Compound & Symmetry & Case & Functional & Remark & Lowest principal value of the elastic dipole difference, saddle point minus orientation-averaged ground state (positive = expansive) [eV] & Intermediate principal component of the activation elastic dipole, saddle point minus orientation-averaged ground state (positive if it expands the crystal) [eV] & Largest principal value of the saddle-point elastic dipole tensor relative to the orientationally averaged ground-state dipole tensor (positive for lattice expansion) [eV] \\
\hline
zinc-blende GaSb & - & interstitial chlorine (Cl_i) diffusion, path: the lowest for long-range travel, charge -1 & HSE06 & a rival form or path lies close; not checked against measurements & -9.7 & 5.0 & 5.0 \\
cubic Sc2O3 & No. 206 & interstitial chlorine (Cl_i) diffusion, path: the lowest for long-range travel, charge +1 & r2SCAN & a rival form or path lies close; not checked against measurements & -12.7 & -9.8 & 8.0 \\
zinc-blende GaP & No. 216 & interstitial nickel (Ni_i) diffusion, path: the lowest for long-range travel, charge 0 & DD-r2SCAN & not checked against measurements & -2.6 & -1.2 & 1.8 \\
hafnon (HfSiO4) & - & interstitial ruthenium (Ru_i) diffusion, path: the lowest for long-range travel along one line, charge +2 & PBEsol & a change of spin could lower the barrier; the supercell may bias an open shell's anisotropy; not checked against measurements & -2.3 & 9.9 & 14.0 \\
CaF2 & No. 225 & vacancy-mediated aluminum diffusion on the calcium sublattice, path: the lowest for long-range travel, charge -1 & r2SCAN & a rival form or path lies close; not checked against measurements & -6.4 & 3.2 & 13.0 \\
3C-SiC & F-43m & Al migration by the vacancy mechanism, path: the lowest for long-range travel, on Si's site, paired with a vacancy of Si, charge -1 & r2SCAN & a change of spin could lower the barrier; the pair may not be bound; not checked against measurements & 5.2 & 12.0 & 30.7 \\
zircon-type ZrSiO4 & - & interstitial lithium (Li_i) diffusion, path: the lowest for long-range travel along one line, charge +1 & r2SCAN & not checked against measurements & -2.2 & -1.1 & 1.3 \\
zinc-blende ZnS & No. 216 & interstitial gold (Au_i) diffusion, path: the lowest for long-range travel, charge +1 & HSE06 & not checked against measurements & -6.5 & -3.3 & 2.6 \\
anatase TiO2 & - & interstitial silver (Ag_i) diffusion, path: the lowest for long-range travel, charge +2 & HSE06 & the supercell may bias an open shell's anisotropy; not checked against measurements & -6.9 & 6.1 & 13.4 \\
rock-salt MgO & - & vacancy-mediated sulfur diffusion on the oxygen sublattice, path: the lowest for long-range travel, charge +2 & r2SCAN & not checked against measurements & -2.1 & 5.7 & 16.5 \\